Computed values

[ωB97M-V//r2SCAN+rVV10] amorphous HfO₂ surface bearing 6.7 OH groups per nm², 1-octanethiol adsorbed, 2.39 nm² of surface per supercell (remark: not checked against measurements; one patch of a glass that a learned potential made): molecular adsorption energy, E(surface + molecule) − E(surface) − E(molecule) = -1.65 eV
[r2SCAN+rVV10] amorphous SiO₂ surface bearing 4.1 OH groups per nm², hydridodimethylaluminium adsorbed on a full inhibitor layer of (dimethylamino)trimethylsilane (bound by SiMe3(NMe2) + H* → SiC3H9* + C2H7N; 2.8 per nm²), less one molecule per cell,, 1.45 nm² of surface per supercell (remark: not checked against measurements; one patch of a glass that a learned potential made; the slab has a lower form): molecular adsorption energy, E(surface + molecule) − E(surface) − E(molecule) = -0.99 eV
[r2SCAN+rVV10] H-terminated Ru(0001) with one H atom in every fcc hollow, reaction Ru(dmbd)(CO)3 → Ru(dmbd)(CO)2* + CO* (Ru(dmbd)(CO)3 = tricarbonyl(2,3-dimethylbutadiene)ruthenium), 1.01 nm² of surface per supercell (remark: the saddle may be that of another motion): partial charge of the reacting C atom at the transition state from Bader analysis = 0.97 e
[rev-vdW-DF2//r2SCAN+rVV10] clean TiN(100) surface, reaction MoCl5 → MoCl4* + Cl* at a full inhibitor layer of ethanethiol (bound by EtSH → C2H5S* + ½ H2; 5.0 per nm²), less one molecule per cell,, 1.78 nm² of surface per supercell (remark: not checked against measurements): ΔE_rxn (separated reactants → adsorbed products) = -2.72 eV
[transition-state theory on rev-vdW-DF2//r2SCAN+rVV10] bare W(110) surface, reaction [C2H3O2]* + Hf(MeCp)2Me2 → Me* + [C2H3O2]Hf(MeCp)2Me* (Hf(MeCp)2Me2 = dimethylbis(methylcyclopentadienyl)hafnium) at a full inhibitor layer of acetic acid (bound by AcOH → C2H3O2* + ½ H2; 7.4 per nm²), less one molecule per cell,, 1.48 nm² periodic slab, gas held at 10 Pa (remark: not checked against measurements; from a constrained structure, not a true saddle; its electronic state is in doubt; with estimated vibrations): log10 of the rate constant from the adsorbed state in s⁻¹ at 250 °C = -29.4